Ge4AsP3Se4 in P1 by r2SCAN+D3(BJ) -> density 4.478 g cm⁻³, average nearest-neighbor distance 2.344 Å, cell parameter a 6.082 Å, b 7.480 Å, c-axis length 7.641 Å, average distance between As and its 3 nearest neighbours 2.432 Å
L12 ZrPt3 in Pm-3m by r²SCAN -> density 17.27 g cm⁻³, average nearest-neighbor distance 2.844 Å, cell parameter a 4.022 Å, average nearest-neighbor distance at the 12-coordinate Zr site 2.844 Å [experimental value: a = 3.99 Å]
CsK2Au3Bi2 in R-3m by HSE -> density 7.416 g cm⁻³, average nearest-neighbor distance 3.121 Å, cell parameter a 6.495 Å, c-axis length 22.43 Å, average distance between K and its 14 nearest neighbours 3.814 Å
NbWS4 in C2/m by r2SCAN+rVV10 -> density 6.011 g cm⁻³, average nearest-neighbor distance 2.433 Å, cell parameter a 13.21 Å, b 3.288 Å, c-axis length 5.706 Å, lattice angle β of the conventional cell 115.5 deg
Ta5Pt in Cmmm by r²SCAN -> density 17.51 g cm⁻³, average nearest-neighbor distance 2.795 Å, cell parameter a 4.618 Å, b 13.52 Å, c-axis length 3.342 Å, d_avg (Ta site to first-shell neighbours) 2.992 Å
Pb3ZnS2Se2 in R3m by HSE -> density 7.236 g cm⁻³, average nearest-neighbor distance 2.767 Å, cell parameter a 4.123 Å, c-axis length 42.50 Å, average nearest-neighbor distance at the 6-coordinate Zn site 2.791 Å
AlZn3 in R-3m by r²SCAN -> density 6.229 g cm⁻³, average nearest-neighbor distance 2.730 Å, average nearest-neighbor distance at the 12-coordinate Zn site 2.761 Å
SrLiSF in P4/nmm by r²SCAN -> density 3.455 g cm⁻³, average nearest-neighbor distance 2.454 Å, cell parameter a 3.985 Å, c-axis length 8.814 Å, average nearest-neighbor distance at the 4-coordinate Li site 2.449 Å
NaNbO2 in R3m by r²SCAN -> density 5.595 g cm⁻³, average nearest-neighbor distance 2.187 Å, cell parameter a 2.949 Å, c-axis length 17.48 Å, average nearest-neighbor distance at the 6-coordinate Na site 2.339 Å
Fe2Zn2Ge in P-3m1 by r²SCAN -> density 7.121 g cm⁻³, average nearest-neighbor distance 2.442 Å, cell parameter a 4.096 Å, c-axis length 5.056 Å, average nearest-neighbor distance at the 11-coordinate Fe site 2.581 Å
RbCsK3F5 in Cm by r²SCAN -> density 3.384 g cm⁻³, average nearest-neighbor distance 2.675 Å, cell parameter a 12.91 Å, b 3.910 Å, c-axis length 9.623 Å, lattice angle β of the conventional cell 119.5 deg
BeCd3SeTe3 in Amm2 by r²SCAN -> density 5.548 g cm⁻³, average nearest-neighbor distance 2.565 Å, cell parameter a 4.377 Å, b 8.808 Å, c-axis length 12.54 Å, average distance between Cd and its 4 nearest neighbours 2.763 Å